Calculated properties

[hybrid DFT (HSE06)] theta-aluminum oxide (No. 12), interstitial In atom (In(i)), in the most stable geometry along its diffusion pathway (remark: a rival form or path lies close; not checked against measurements): P_min (q = +1, EF at VBM), lowest principal value of the elastic dipole tensor Pij (P > 0 for expansion) = 29.2 eV, intermediate principal value of the elastic dipole tensor (positive = expansive) for charge state +1, Fermi level at the VBM = 29.2 eV, P1 in the +1 charge state for EF = Ev (elastic dipole principal values ordered P1 ≥ P2 ≥ P3, positive for dilatation of the crystal) = 51.1 eV